| compound | space group | case | functional | result | observed |
|---|---|---|---|---|---|
| Mg5Pb5Ag8Li2S20 | I-4 | - | r2SCAN+rVV10 | calculated band gap 0.55 eV | - |
| AuPO3 | C2/c | - | r2SCAN+rVV10 | atomic volume 15.1 Å³/atom | - |
| Ta7Ru16Al9 | Fm-3m | - | DFT-r2SCAN | shear modulus G 134 GPa; Young's modulus 342 GPa | - |
| half-Heusler SnCoNb | - | - | DFT-r2SCAN | D_calc 8.62 g/cm^3; signed distance to the hull of all other phases (positive above) -157 meV/atom; cohesion energy 5.11 eV/atom | density = 8.54 g/cm³ (MgAgAs type, X-ray density) |
| Mn5GeB2 | I4/mcm | - | DFT-r2SCAN | bulk modulus B 126 GPa | - |
| La24MnPdCu22Bi32 | I-4 | - | DFT-HSE06 | calculated band gap 0.42 eV | - |
| delafossite CuInO2 | R-3m | - | DD-r2SCANH with spin-orbit coupling | calculated band gap 2.23 eV | - |
| Al2Pt3Si4(0001) | P-3m1 | - | DFT-r2SCAN | WF 4.89 eV | - |
| Pm31CaN31S | I4mm | - | DFT-r2SCAN | formation energy per atom -1.69 eV/atom | - |
| Mo5KSeS9 | P-1 | - | DFT-r2SCAN | atomic volume 23.5 Å³/atom | - |
| Pb8BiNb5Se19 | Amm2 | no spin | r2SCAN+rVV10 | formation energy per atom -0.79 eV/atom | - |
| Y6Nd6B5I49 | C2 | - | DFT-r2SCAN | D_calc 3.35 g/cm^3; signed distance to the hull of all other phases (positive above) 19 meV/atom | - |
| SnAgYb(11-26) | P-6m2 | - | DFT-r2SCAN | surface energy per unit area 0.95 J/m2 | - |
| ZnK2GeO4 | Pca2_1 | - | DFT-HSE06 | calculated minimum direct band gap 4.86 eV | - |
| Ta4ReAu2 | I4/mmm | - | DFT-r2SCAN | calculated band gap 0.00 eV | - |
| Pt5HfSi | P4/mmm | - | DFT-r2SCAN | atomic volume 15.8 Å³/atom | - |